Q: What does r2SCAN molecular dynamics give for one impact of a neutral 35 eV Ar atom on Cl:Si0.5Ge0.5(100)-2×1 with one terminal Cl on each of the two atoms of every dimer (incident along the normal, aimed at a point 0.1 Å from the highest atom, which is Cl, on a line that passes 0.10 Å from Cl 2.0 Å above the top and 0.75 Å from Ge at the top, slab at 0 K, depths below the host's highest atom, negative above it) (remark: one trajectory, not a mean)?
A: The r(projectile–nearest atom) at t = 1 fs is 3.67 Å, the r(projectile–nearest atom) at t = 6 fs is 3.02 Å, the r(projectile–nearest atom) at t = 11 fs is 2.38 Å, the r(projectile–nearest atom) at t = 16.2 fs is 1.77 Å, the r(projectile–nearest atom) at t = 21.4 fs is 1.45 Å and the r(projectile–nearest atom) at t = 25.9 fs is 1.64 Å.

Q: What does r2SCAN molecular dynamics give for one impact of a neutral 25 eV Ar atom on (101) surface of α-cristobalite (SiO2) with 4.9 Cl nm⁻² (incident along the normal, aimed at a point 0.1 Å from the highest Si atom, on a line that passes 0.79 Å from Cl 1.9 Å above the top and 0.10 Å from Si at the top, slab at 0 K, depths below the host's highest atom, negative above it) (remark: one trajectory, not a mean)?
A: The r(projectile–nearest atom) at t = 1.2 fs is 3.66 Å, the r(projectile–nearest atom) at t = 7.1 fs is 3.03 Å, the r(projectile–nearest atom) at t = 13 fs is 2.41 Å, the r(projectile–nearest atom) at t = 19 fs is 1.90 Å, the r(projectile–nearest atom) at t = 24.3 fs is 1.73 Å and the r(projectile–nearest atom) at t = 29 fs is 1.91 Å.

Task: estimate the r2SCAN molecular dynamics result for one impact of a neutral 25 eV Br atom on adsorbate-free monoclinic HfO2(-111) (incident along the normal, aimed at a point 0.1 Å from the highest Hf atom, on a line that passes 1.69 Å from O at the top and 0.10 Å from Hf 0.9 Å below the top, slab at 0 K, depths below the host's highest atom, negative above it) (remark: one trajectory, not a mean).
Answer: r(projectile–nearest atom) at t = 1.2 fs 4.03 Å, r(projectile–nearest atom) at t = 9.2 fs 3.47 Å, r(projectile–nearest atom) at t = 17.3 fs 2.92 Å, r(projectile–nearest atom) at t = 25.3 fs 2.43 Å, r(projectile–nearest atom) at t = 33.5 fs 2.04 Å and r(projectile–nearest atom) at t = 42.8 fs 1.66 Å

Task: estimate the r2SCAN molecular dynamics result for one impact of a neutral 25 eV Xe atom on dimerized Si(100) (2×1) with a single F chemisorbed on every dimer atom (incident along the normal, on a line that passes 1.31 Å from Si 2.5 Å below the top and 0.63 Å from Si 3.9 Å below the top, slab at 0 K, depths below the host's highest atom, negative above it) (remark: one trajectory, not a mean).
Answer: r(projectile–nearest atom) at t = 675.1 fs 3.16 Å

Task: estimate the r2SCAN molecular dynamics result for one impact of a neutral 15 eV Ar atom on bare MgO(100) surface (incident along the normal, aimed at a point 0.1 Å from the highest Mg atom, on a line that passes 0.10 Å from Mg at the top and 0.09 Å from O 2.1 Å below the top, slab at 0 K, depths below the host's highest atom, negative above it) (remark: one trajectory, not a mean).
Answer: r(projectile–nearest atom) at t = 97 fs 2.35 Å, r(projectile–nearest atom) at t = 115 fs 2.85 Å, r(projectile–nearest atom) at t = 130 fs 3.36 Å and r(projectile–nearest atom) at t = 145 fs 3.95 Å